First-principles data

## OH-terminated α-cristobalite SiO₂(101) with 4.9 single Si-OH groups per nm², band of the Si-O stretch of OH bonded to Hf and Si (one mode per cell) at the reacting site after the step O-HfCl3* + tBuOH → O-HfCl2(OtBu)* + HCl (earlier: HfCl4 binds at O-H and loses Cl as HCl), cell area 1.6 nm²
r2SCAN+rVV10 results
remark: not checked against measurements; the product may have lower forms
infrared intensity (per cell, field normal to the surface): 47 km/mol